{"compound": "bare Ge(100) in the p(2×2) buckled-dimer reconstruction", "system": "Zn atom (bonded to 2 Ge of the surface) of the adsorbed product of the step ZnEt* → Zn* + Et* (earlier: ZnEt2 dissociates at its bond to Et), coverage 0.78 per nm²", "method": "r²SCAN+rVV10", "remark": "the product may have lower forms", "closest Zn–Ge contact distance to the surface [Å]": 2.51, "Zn-Ge bond length to surface (max) [Å]": 2.56, "height relative to the topmost heavy atom of the surface before adsorption [Å]": 0.5}